{"compound": "alpha-quartz silica", "space_group": "P3221, No. 154", "system": "boron–boron defect pair (B_Si–B_Si), charge -1, C1 symmetry, local vibrational mode: the highest of 3, in a phonon gap", "method": "HSE06 at r²SCAN's lattice", "remark": "its lab check passed, but had no case like this", "harm. freq. [cm-1]": 952}